Calculated properties

H₁₂O₃Cd₃Cl₄I₆F₂ (Cm) / r2SCAN+rVV10 / shear modulus G 8 GPa / Young's modulus 19 GPa
ThSnN (P4/nmm) / DFT (r2SCAN) / surface energy γ of the lowest-energy face in its most stable termination 0.85 J/m² / work function ϕ of the energetically favoured termination of the easiest-to-form crystal face 4.65 eV
Cu₄NaO₅ (P1̄) / DFT (r2SCAN) / formation energy per atom -0.9 eV per atom
MoMn₂N₃ (P6₃/mmc), neutral N vacancy defect, in the nitrogen-rich limit / DFT (r2SCAN) / E_f 0.9 eV
scheelite-type PuGeO₄ / r2SCAN+U / V/N 12 Å³ per atom
PbKOF (F4̄3m) / DFT (r2SCAN) / energy separation to the next band at the valence band maximum 0.00 eV
Ir₂Si₂O₇ (C2/m) / DFT (r2SCAN) / crystal density 7.53 g/cc / signed distance to the hull of all other phases (positive above) 333 meV per atom / crystal binding energy relative to isolated atoms 5.63 eV per atom
Ba6Y6RhPd24Zn8 (Pm-3m) / DFT (r2SCAN) / bulk elastic modulus 82 GPa
Al₄Pd₂Ni₁₃W (P4/m) / DFT (r2SCAN) (remark: the magnetic order is undecided) / net magnetization 0.1 μ_B/atom
Rh₅Ge₃ (0001) (P6₃/mcm), alternate slab termination / DFT (r2SCAN) / γ_surf 1.2 J/m²
La2Os (Pnma), (010) surface / DFT (r2SCAN) / γ_surf 0.8 J/m²
Bi₃ScBa₃ (Cmce) / hybrid DFT (HSE06) / theoretical Eg 1.2 eV
Cd₃HgTe₈ (R3̄) / r2SCAN+rVV10 / shear modulus G 14 GPa / Young's modulus 37 GPa
Ga₃Bi₃La₂O₁₂ (P6₃) / hybrid DFT (HSE06) / formation energy per atom -2.1 eV per atom
Ta2CoRu (Fm-3m), neutral Co vacancy, Co-rich / DFT (r2SCAN) / E_f 0.2 eV
Cu₃Pd (P4/nmm) / DFT (r2SCAN) / net magnetization 0.0 μ_B/atom
InPd₅Ti₃ (P4/mmm) / DFT (r2SCAN) / largest site-resolved magnetic moment 1.18 μ_B / μ0M 0.00 T / magnitude of the spin polarization at the Fermi level 0.00 % / energy change from FM to the most stable non-FM ordering -116 meV per magnetic atom
Bi₈O₁₃ (P1) / DFT (r2SCAN) / net magnetization 0.0 μ_B/atom
GdIn15Ge8Te48 (P1) / hybrid DFT (HSE06) / theoretical Eg 0.7 eV
CuIr₄MnBa₄ (P2/m) / DFT (r2SCAN) / formation energy per atom -0.2 eV per atom
MgBe2Te2Se (P3m1) / r2SCAN+rVV10 / net magnetization 0.0 μ_B/atom
Al₂Ga₂TcRe₃Si₄ (P4mm) / DFT (r2SCAN) / V/N 14 Å³ per atom
MoCd₈Hg₂CuTe₈Se₄ (Cm) / hybrid DFT (HSE06) / theoretical lowest direct bandgap 0.85 eV
PtNi₂Ta (010) (Pmn2₁), treated as non-magnetic / DFT (r2SCAN) / work function Φ 5.0 eV